Simulation summary

We ran r2SCAN + T-matrix and Boltzmann transport on a substitutional iron impurity at the silicon site (FeSi) in zinc blende silicon carbide (defect conc. 1E20/cm³, charge 0) (remark: this method missed its lab check; may not be converged in the phonon mesh) and found that its lattice thermal conductivity suppression (1 − κL/κL,0) at 300 K is 43 % and its additional thermal resistivity at 300 K is 1.5 m K/kW.